Simulation summary

tetragonal CaBeSiO4 (No. 82) was studied in r2SCAN, where its r2SCAN electronic dielectric constant equals 2.76.